Computed values

silver gold scandium oxide (Ag2Au3Sc5O10) (C2/m, no. 12) by r²SCAN => modulus of elasticity 119 GPa
Nb2CoOsSn2 intermetallic (I-42d, no. 122), (112) face, spin-paired calculation by PBEsol => surface formation energy 1.9 J/m^2
B3LiN6Sr4 (Im-3m, no. 229) by PBEsol, with faces that a learned potential relaxed and DFT didn't => E_f (5 nm NP, from slabs relaxed by MLIP, not DFT) -1.011 eV per atom
yttrium bismuth sulfide (YBiS3) (P2_13, no. 198) by r2SCAN+rVV10 => E_form -1.4 eV per atom
yttrium scandium aluminum nitride (Y7Sc4AlN12) (Pm, no. 6) by r2SCANh => calculated density 5.24 g cm⁻³, energy above the lowest-energy combination of other phases 139 meV atom⁻¹
LaPtGa2 intermetallic (Cmcm, no. 63), (112) face by r²SCAN => surface formation energy 1.1 J/m^2
cesium lithium aluminum arsenide (Cs2LiAlAs2) (Ibam, no. 72) by G0W0@r2SCAN => one-shot GW band gap 2.62 eV
TaBe2 intermetallic (Fd-3m, no. 227) by r²SCAN => calculated density 9.60 g cm⁻³, energy above the lowest-energy combination of other phases 30 meV atom⁻¹, cohesive energy E_c 5.38 eV per atom, DOS at E_F 0.41 per eV per atom; vs measured: density = 9.577 g/cm³ (X-ray density)
Ag16Hg6LiO32RuSi8 (P1, no. 1) by r²SCAN => compression modulus 66 GPa
HfZr3O (Pm-3m) by r²SCAN => calculated energy band gap 0.0 eV
HNdSe (P4/nmm, no. 129) by r2SCAN+rVV10 => calculated density 6.73 g cm⁻³
lead tin telluride (PbSn3Te4) (Pm-3m, no. 221) by HSE06 (remark: without spin-orbit coupling) => calculated energy band gap 0.2 eV